| Compound | Space group | Case | Method | Remark | Result | observed |
|---|---|---|---|---|---|---|
| Mo$_{3}$V$_{3}$Sb$_{2}$ | R32, No. 155 | (10-10) facet, 10.1 Å film | LDA | - | N(E) within ~0.2 eV of E$_{F}$ 0.882 states/eV per atom | - |
| NiFeZr$_{4}$ | I422, No. 97 | copper-on-nickel substitution ($\mathrm{Cu_{Ni}}$), 1 in 4 | HSE | - | ΔE$_{sub}$ 0.91 eV | - |
| ScZr2Ni2 | P4/mbm | - | MACE-MPA-0 (machine-learned potential) | - | elastic tensor component C$_{11}$ 103.1 GPa; elastic tensor component C$_{12}$ 108.8 GPa; elastic tensor component C$_{13}$ 84.93 GPa; elastic tensor component C$_{33}$ 128.8 GPa; elastic tensor component C$_{44}$ 29.14 GPa | - |
| TiS | P6$_{3}$/mmc, No. 194 | magnesium-on-titanium substitution ($\mathrm{Mg_{Ti}}$), 1 in 18 | r²SCAN | - | N(E) within ~0.4 eV of E$_{F}$ 0.645 states/eV per atom | - |
| ZnCdSeTe | Cc, No. 9 | - | r²SCAN | - | unit-cell parameter a 8.682 Å; b-axis lattice constant 8.680 Å; lattice constant c 7.405 Å | - |
| GaMnLa$_{2}$O$_{6}$ | R-3, No. 148 | - | GGA-PBEsol | doubtful: the cell and its end members may not have kept one structure | enthalpy of mixing ΔH$_{mix}$ from the R-3c end members LaGaO$_{3}$ and LaMnO$_{3}$ 34.02 meV atom⁻¹ | - |
| AuPt | Cmmm, No. 65 | (1 0 0) facet, 6.9 Å film | r2SCAN+SOC | - | calculated energy band gap 0.00 eV | bulk Au0.5Pt0.5 (alloy): band gap 0 eV (metallic, no gap) |
| wurtzite-stannite CdCu$_{2}$GeS$_{4}$ | Pmn2$_{1}$, No. 31 | mercury-on-cadmium substitution ($\mathrm{Hg_{Cd}}$), 1 in 4 | r²SCAN | - | ΔE$_{sub}$ 1.16 eV | - |